Crystal; Space group; System; Method; Remark; Result
Zr2TaVN4; P3m1; -; vdW-DF; doubtful: it includes the strain energy of another functional's geometry; formation energy -1.46 eV/atom
LaCo2Ge2; I4/mmm; -; r2SCAN+rVV10; -; cell volume per atom 16.8 Å³ per atom
Sr2MnO3; Immm; +0.5% [010] uniaxial strain; PBEsol; -; lowest zone-centre optic mode frequency (negative when imaginary) 126.0 cm⁻¹
RuPd2NiGe2; P-4m2; [001] axis strained by +1.5%, remaining dimensions unchanged; r2SCAN+rVV10; -; "density of states within about 0.2 eV of the Fermi energy 0.744 states/eV per atom; ΔE vs. the undeformed cell 2.944 meV per atom; uniaxial stress (tension positive) 4.237 GPa"
Ba2BiNbO6; R-3; (0001) in-plane biaxial strain of +2%, no out-of-plane cell relaxation; PBEsol; without LO-TO splitting; highest Γ-point phonon frequency 703 cm⁻¹
Ca3AuAl3Ge2; P-62m; -; SOGGA; -; cell volume per atom 20.1 Å³ per atom
Rh2Cu3; I4/mmm; at 16 GPa; HSE06; -; cell volume per atom 11.9 Å³ per atom
CoCuTi2; Imm2; -; HSE12s; doubtful: it relaxed to a cell whose proportions differ from the given one's by over 8%; "density of states within about 0.2 eV of the Fermi energy 0.316 states/eV per atom; avg. Fermi velocity vF 2.142 10⁵ m/s"